First-principles data

| compound | system | theory | remark | result |
|---|---|---|---|---|
| β-Si3N4(0001) with 6.0 NH2 and 6.0 NH per nm² | reaction N-H* + Ge(OEt)4 → N-Ge(OEt)3* + EtOH (first ligand exchange), 1.50 nm² cell | transition-state theory on r²SCAN+rVV10 | this method missed its lab check on barriers | log10(k/s⁻¹) from the adsorbed state at 100 °C 6.4; log10(k/s⁻¹) from the adsorbed state at 200 °C 7.8; log10(k/s⁻¹) from the adsorbed state at 300 °C 8.7; log10(k/s⁻¹) from the adsorbed state at 400 °C 9.3 |
| otherwise clean Si(001)-(2×1) with rebonded SB step edges | reaction PH2* → PH* + H* (decomposition of an adsorbed fragment; the group's H moves to a surface Si atom that is three or more bonds from its site, and its P atom bonds to a surface Si atom that is bonded to its site) at two neighbouring rebonded atoms at a step's foot (Si-PH2 and Si-H), 4.73 nm² supercell | transition-state theory on HSE06-D3(BJ)//r²SCAN+rVV10 | r2SCAN+rVV10 missed its lab check on barriers; a bare dimer is flat rather than buckled in some state; a spin crossing wasn't calculated; the steps were kept buckled, though a level form with spins is lower in some methods | base-10 logarithm of the barrier-crossing rate constant in s⁻¹ at 400 °C 3.4; base-10 logarithm of the barrier-crossing rate constant in s⁻¹ at 600 °C 5.6; base-10 logarithm of the barrier-crossing rate constant in s⁻¹ at 800 °C 6.9; base-10 logarithm of the barrier-crossing rate constant in s⁻¹ at 1000 °C 7.9 |
| α-cristobalite SiO2(101) with 4.9 single silanols per nm² | reaction O-Mg(C5H5)* + H2O2 → O-Mg(OOH)* + CpH (co-reactant's ligand exchange; following O-H* + MgCp2 → O-Mg(C5H5)* + CpH; the grafted Mg is bonded to one O and one OH of the surface), 1.63 nm² cell | transition-state theory on rev-vdW-DF2//r²SCAN+rVV10 | r2SCAN+rVV10 missed its lab check on barriers; a lower path may exist; the products lie above the transition state | log10(k/s⁻¹) from the adsorbed state at 100 °C 10.1; log10(k/s⁻¹) from the adsorbed state at 200 °C 10.7; log10(k/s⁻¹) from the adsorbed state at 300 °C 11.0; log10(k/s⁻¹) from the adsorbed state at 400 °C 11.3 |
| hydroxylated bixbyite In2O3(111), with 3.4 bridging OH per nm² | reaction O-SnMe(NMe2)2* + H2O → O-SnMe(NMe2)(OH)* + HNMe2 (co-reactant's ligand exchange; following O-H* + SnMe(NMe2)3 → O-SnMe(NMe2)2* + HNMe2; the grafted Sn is bonded to one O of the surface), 1.78 nm² cell | transition-state theory on ωB97M-V//r²SCAN+rVV10 | r2SCAN+rVV10 missed its lab check on barriers; the barrier may be largely the molecule's release from another site | log10(k/s⁻¹) from the adsorbed state at 300 °C 7.1; log10(k/s⁻¹) from the adsorbed state at 400 °C 7.9 |
| clean silicon(001)-2×1 with its top two layers of germanium | reaction SiH4(g) → SiH3* + H* (dissociative adsorption) at the two atoms of one dimer (bare Ge and bare Ge), 2.36 nm² supercell | transition-state theory on r²SCAN+rVV10 | this method missed its lab check on barriers | log10(k/s⁻¹) from the adsorbed state at 1000 °C 9.3 |
| bare Cu(111) facet | reaction SiCl4 → SiCl3* + Cl* (dissociative adsorption), 0.88 nm² supercell | transition-state theory on rev-vdW-DF2//r²SCAN+rVV10 | r2SCAN+rVV10 missed its lab check on barriers | log10(k/s⁻¹) from the adsorbed state at 300 °C 5.9; log10(k/s⁻¹) from the adsorbed state at 400 °C 7.0 |
| Ge(100)-(2×1) with OH-Ge-Ge-H dimers, all oriented the same way along the row | reaction O-H* + Ti(NMe2)4 → O-Ti(NMe2)3* + HNMe2 (first ligand exchange), 1.28 nm² supercell | transition-state theory on HSE06-D3(BJ)//r²SCAN+rVV10 | r2SCAN+rVV10 missed its lab check on barriers; a lower path may exist | log10(k/s⁻¹) from the adsorbed state at 100 °C 11.7; log10(k/s⁻¹) from the adsorbed state at 200 °C 11.9; log10(k/s⁻¹) from the adsorbed state at 300 °C 12.0; log10(k/s⁻¹) from the adsorbed state at 400 °C 12.1 |
| otherwise clean InN(10-10) | reaction Al(CH3)2* + H* → AlCH3* + CH4(g) (elimination from an adsorbed fragment; the group's CH3 leaves with the other site's H) at two bonded surface atoms (In-H and N-Al(CH3)2), 1.61 nm² cell | transition-state theory on rev-vdW-DF2//r²SCAN+rVV10 | not checked against measurements; the surface rearranged as it relaxed | log10 k (s⁻¹) for barrier crossing from the initial state of the path, 400 °C 3.9; log10 k (s⁻¹) for barrier crossing from the initial state of the path, 550 °C 5.7; log10 k (s⁻¹) for barrier crossing from the initial state of the path, 700 °C 6.9 |